Calculated properties

Cr_Mg in MgO (magnesium oxide) (charge +1, 3 unpaired electrons) was studied in HSE06, where its direction-independent on-site spring constant k of chromium equals 23.4 eV/Å².
Cr_Si in Si (neutral, 2 unpaired electrons) was studied in PBEsol (remark: from a small supercell, whose images affect the defect strongly), where its direction-independent on-site spring constant k of chromium equals 11.1 eV/Å².
Within HSE06, Cr_Si in zinc blende GeSi (space group F4̄3m, no. 216) (ordered model, neutral, 2 unpaired electrons) (remark: from a small supercell, whose images affect the defect strongly) is found to have a direction-independent on-site spring constant k of chromium of 9.6 eV/Å².
Within r²SCAN, Cr_Al in alpha-Al₂O₃ (neutral, 3 unpaired electrons) is found to have a smallest eigenvalue of the on-site force-constant matrix of Cr of 27.9 eV/Å², an intermediate principal on-site spring constant k_mid of chromium of 30.2 eV/Å² and a Cr self-force constant along the stiffest principal axis of 30.2 eV/Å².
Cr_C in 4H-SiC (4H polytype, quasi-cubic (k) C site, charge +1, 3 unpaired electrons, Cr relaxed off the site, like an interstitial beside a vacancy) was studied in r²SCAN, where its smallest eigenvalue of the on-site force-constant matrix of Cr equals 13.9 eV/Å², its intermediate principal on-site spring constant k_mid of chromium equals 27.3 eV/Å² and its Cr self-force constant along the stiffest principal axis equals 27.6 eV/Å².
Within HSE06, Cr on B's site in zinc-blende BP (space group F-43m) (charge +1, 2 unpaired electrons) (remark: from a small supercell, whose images affect the defect strongly) is found to have a direction-independent on-site spring constant k of chromium of 18.9 eV/Å².
Cr on B's site in BN (space group F-43m) (charge +1, 2 unpaired electrons) was studied in PBEsol (remark: from a small supercell, whose images affect the defect strongly), where its direction-independent on-site spring constant k of chromium equals 36.1 eV/Å².
Cr_Si in β-Si₃N₄ (neutral, 2 unpaired electrons) was studied in HSE06, where its smallest eigenvalue of the on-site force-constant matrix of Cr equals 26.4 eV/Å², its intermediate principal on-site spring constant k_mid of chromium equals 32.4 eV/Å² and its Cr self-force constant along the stiffest principal axis equals 34.7 eV/Å².